## Cd₂AgCu₄ (space group R3̄)
a learned potential, Reuss's bound at 300 K, on a structure that the potential relaxed and DFT didn't results
Reuss bulk modulus at 300 K by a learned potential: 97.3 GPa

## hafnium monosulfide (space group Fm3̄m)
r2SCAN results
formation energy: -1.3 eV/atom

## Ir₄Li₅F (space group P2/m)
r2SCAN+rVV10 results
density: 10.98 g/cm³
energy above competing phases: 180 meV/atom
cohesive energy: 4.58 eV/atom
states at Fermi level: 0.37 per eV per atom

## Ge2Po3O10 (space group P-1)
DD-r2SCANH with spin-orbit coupling results
calculated band gap: 3.4 eV